Computed values

| formula | space group | system | functional | result |
|---|---|---|---|---|
| AgInGa4Te8(001) surface | C2 | terminated by a half-occupied layer of Te, with Ga, Te and Te beneath, from the bulk band edges | r²SCAN+rVV10 | electron affinity (EA) 4.33 eV |
| BaAl(BO3)F2 | P-62c | Si on B's site, in the growth that favours it most | r²SCAN with HSE06 band edges | formation energy for EF in the middle of the band gap 0.72 eV |
| Sr2BiGaO6(101) surface | I4/m | terminated by a half-occupied layer of Ga, with O beneath | r2SCAN | γ_surf 1.22 J/m² |
| Ti3Ni4Sb4(001) surface | I-42m | terminated by a half-occupied layer of Ni, with Sb beneath, from the bulk band edges | r2SCAN | E_vac − E_VBM 4.40 eV |